First-principles data

Cu3Ge (P63/mmc), (10-11) surface, 12.2 Å film by vdW-DF2 -> work function 4.85 eV [experimental value: Cu3Ge (ε1, orthorhombic, Pmmn): work function = 4.47 eV (film, epitaxial on c-plane sapphire, average, calibrated against HOPG, KPFM)]
Hf₂TiTe₆, v(Hf) (q = 0) center in a sheet, 27-atom supercell by r2SCAN -> work function 5.41 eV
RhSnTe (No. 14), (0 0 1) slab, 12.0-Å-thick slab by HISS+SOC -> work function 4.57 eV
Hf₂CSb (No. 194), (11-20) slab, 5.1-Å-thick slab by HSE06 -> work function 3.96 eV
HfZrN₂ (No. 12), (0 1 0) slab, 4.7-Å-thick slab by WC -> work function 3.65 eV
YNi2Cu4, (101) film, about 8 Å thick (on the ordered crystal's own axes), with Au for the outermost Cu by HSE03 -> work function 4.80 eV
Zr4PtGa (I422), (100) surface, 6.7 Å film by PBEsol -> work function 3.48 eV
La₄CoTe₂ (No. 139), (1 0 0) slab, 4.8-Å-thick slab by HSE06 -> work function 2.81 eV
BaAg₂Al (No. 194), (10-10) slab, 11.9-Å-thick slab by PBEsol -> work function 3.02 eV
SnTiNb₂S₈ (No. 8), two-dimensional crystal, 1-layer slab by LDA -> work function 5.88 eV
VHfTaC₃ (No. 107), (1 1 0) slab, 4.4-Å-thick slab by r2SCAN -> work function 3.28 eV
Ni₂CuIn (No. 119), (1 0 0) slab, 5.6-Å-thick slab by LDA -> work function 4.80 eV
Ni₃Bi₂Te₂, (001)-cut slab, slab thickness of about 12 Å, indexed in the ordered cell, Bi atoms nearest the surface replaced with As by r2SCAN -> work function 4.83 eV
In₅GaTeSe₅, v(In) (q = 0) center (site 3 of 5) in a sheet, 36-atom supercell by PBEsol (remark: doubtful) -> work function 5.47 eV
Sc₃PtZn₃Si₂ (No. 189), (10-10) slab, 22.5-Å-thick slab by LDA -> work function 3.22 eV
Na₂PtS₂ (No. 36), (1 0 0) slab, 5.3-Å-thick slab by r2SCAN -> work function 4.36 eV